When gaseous As(SH)2 (name: bis(sulfanyl)arsenic) is calculated with ωB97M-V without VV10//ωB97X-D3(BJ) (remark: not checked against measurements), the mean static electronic polarizability is 11.6 Å³. When the reaction aniline → NHPh* + H* (by N-H scission) on ZnO(0001) (wurtzite, hydroxylated, bridging OH 5.6/nm²) (1.08 nm² cell, gas at 10 Pa) is calculated with transition-state theory on rev-vdW-DF2//r2SCAN+rVV10 (remark: this method missed its lab check on sticking probabilities; includes a rearrangement of the surface; the polar slab has an unscreened field; the product can fall back, so it assumes a further step that takes 1 s), the log10 of the net rate per site in s⁻¹, ignoring competing reactions (150 °C) is -3.2, the log10 of the net rate per site in s⁻¹, ignoring competing reactions (250 °C) is -4.7, the log10 of the net rate per site in s⁻¹, ignoring competing reactions (350 °C) is -6.2 and the log10 of the net rate per site in s⁻¹, ignoring competing reactions (450 °C) is -7.3. When the reaction NH3(g) → N(surface) + 3/2 H2(g) on N/Cu(100) with 11.8 N atoms nm⁻² adsorbed on the originally clean surface (1.01 nm² cell) is calculated with RPBE//r2SCAN+rVV10 (remark: r2SCAN+rVV10 missed its lab check; the slab may be too thin), the mean reaction energy (from zero up to this coverage) is 2.22 eV. We ran rev-vdW-DF2 on cyclo-CCHCHCHCH adsorbed on the Al/Co-terminated CoAl(110) surface (remark: this method missed its lab check) and found that its formation energy (against CH4(g) and H2(g)) is 5.58 eV. When an In atom (bonded to 6 O; to 5 O without the defect; 3.89 Å from the defect) at interstitial H (charge +1; as a hydroxyl; nearest metals Zn at 2.5 Å, In at 2.6 Å, In at 2.7 Å, In at 3.1 Å and Ga at 3.2 Å) in amorphous indium gallium zinc oxide with an atomic ratio of In:Ga:Zn = 5:1:6 is calculated with HSE06 on r2SCAN geometries (remark: such values missed their lab check, which had only other elements; a learned potential made the glass), the quadrupole coupling C_Q of ¹¹⁵In is 273 MHz. We ran PBEsol on Ge at the Σ5 (310)[001] symmetric tilt grain boundary in bcc Mo (one solute atom per 0.78 nm²) (remark: only its sign in r2SCAN was checked against measurements) and found that its Rice-Wang change in the work of separation per solute atom (negative if embrittling) (solute at its most stable site on either fracture surface) is -1.51 eV. We ran r2SCAN+rVV10 on one Ar atom in fluorosilicate glass (SiOF) with 7% F (modelled as Si36F8O68) (at one cell's bottleneck, centred 2.44 Å from the nearest atom of the undisturbed glass, closest contact Ar to F 2.76 Å) (remark: not checked against measurements; the glass is a bond-switching model) and found that its barrier to permeation (highest point of the easiest path through the glass, relative to the free gas) is 0.28 eV, its barrier to diffusion (highest point of the easiest path through the glass, relative to the lowest site) is 0.52 eV and its zero-point correction to the barrier to permeation is 0.02 eV. When the aqueous cleavage of the Si-N bond of Si(NH2)3-NH2 (a cluster model of silicon nitride) by HO2⁻ (keeping its O-O bond) (3 further explicit waters, etchant at 1 mol/L, associative path) is calculated with ωB97M-V/SMD//B3LYP-D4 (remark: this method missed its lab check; in ωB97M-V/SMD it lies below a neighboring minimum, so is no barrier from that side), the Gibbs energy of the second transition state relative to the separated reactants (H transfer, 25 °C) is 35.4 kJ/mol. We ran one-shot HSE06 on r2SCAN+rVV10 orbitals and geometries on a slab model of the orthorhombic Pca21 ZrO₂ (001) surface (free-standing, 6 cation layers) (polar axis c, with 3 H2O taken up on each face and 1 × (H⁺ taken off on the positive face and H⁺ added on the negative face) per 27 Å² cell) (remark: not checked against measurements; some molecules are loosely bound and turn easily; sensitive to the arrangement of H; the k-mesh can miss a band edge) and found that its ionisation energy (polarization's positive face) is 7.13 eV, its ionisation energy (polarization's negative face) is 6.23 eV, its electron affinity (polarization's positive face) is 1.47 eV, its electron affinity (polarization's negative face) is 0.58 eV and its calculated band gap (counting any surface states) is 5.65 eV. We ran r2SCAN ΔSCF on interstitial F next to interstitial H in zinc-blende SiGe [F-43m] (an ordered alloy, charge 0, atom: Ge with 1 H at 1.59 Å and 3 Si at 2.38 Å, 1.6 Å from the defect) (remark: such values missed their lab check; one k-point can split like atoms by about 0.3 eV) and found that its core-level Ge 2p binding-energy shift (relative to the perfect crystal) is 0.36 eV, its initial-state part of the Ge 2p shift (relative to the perfect crystal) is 0.33 eV and its final-state (screening) part of the Ge 2p shift (relative to the perfect crystal) is 0.03 eV. We ran r2SCAN with spin–orbit coupling on ZrNbP [Pnma] (r2SCAN structure, axes b < a < c) and found that its product ρλ of resistivity and mean free path (constant mean free path, along a) is 18.3 ×10⁻¹⁶ Ω m², its product ρλ of resistivity and mean free path (constant mean free path, along b) is 23.5 ×10⁻¹⁶ Ω m², its product ρλ of resistivity and mean free path (constant mean free path, along c) is 19.3 ×10⁻¹⁶ Ω m² and its product ρλ of resistivity and mean free path (constant mean free path, from the conductivity's mean over directions) is 20.1 ×10⁻¹⁶ Ω m². When PH3 adsorbed on Si(110), with one H on each top Si atom (1.25 nm² cell) is calculated with transition-state theory on HSE06-D3(BJ)//r2SCAN+rVV10 (remark: not checked against measurements), the log10 of the rate constant of molecular desorption in s⁻¹ (150 °C) is 12.2, the log10 of the rate constant of molecular desorption in s⁻¹ (250 °C) is 12.5, the log10 of the rate constant of molecular desorption in s⁻¹ (350 °C) is 12.6 and the log10 of the rate constant of molecular desorption in s⁻¹ (450 °C) is 12.7. When the band of the antisymmetric deformation of CH3 bonded to N (mixed with the scissor of CH2 bonded to C and N; antisymmetric deformation of CH3 bonded to C; the higher in wavenumber of 2 such; 7 modes per cell) at the reacting site after the step Hf(NEtMe)4 → Hf(NEtMe)3* + NEtMe* on Si₃N₄(0001) (β phase, clean surface) (1.5 nm² cell) is calculated with r2SCAN+rVV10 (remark: the product may have lower forms), the share of the named motion in the band is 60 %. We ran HSE06 + Boltzmann transport with a constant mean free path on NaTl-type LiZn [Fd3̄m] (r2SCAN structure) (remark: the same calculation in r2SCAN missed its lab check) and found that its ordinary weak-field Hall coefficient at 295 K (negative if electron-like) is 0.514 ×10⁻¹⁰ m³/C. We ran DD-PBE0 on interstitial F in amorphous In-Ga-Zn oxide (In:Ga:Zn = 4:1:1) (at a site where it rests at charge -1 as a fluoride ion, with F bonded to In at 2.20 Å, In at 2.26 Å, Fermi level at the conduction band minimum, against ½F2) (remark: a learned potential made the glass; not checked against measurements; one site in one model; includes a lasting rearrangement of the glass) and found that its formation energy (charge -1) is -3.21 eV. When anatase TiO₂ co-doped with 1 Be and 2 Ta on Ti sites per 16 formula units (lowest arrangement found, stress-free) is calculated with r2SCAN+rVV10 (remark: this method missed its lab check; the rutile cell is partly reconstructed; the rutile cell can't hold a distortion that may lower it; these methods wrongly put other TiO2 phases below rutile), the energy relative to the rutile phase is 36.6 meV per formula unit.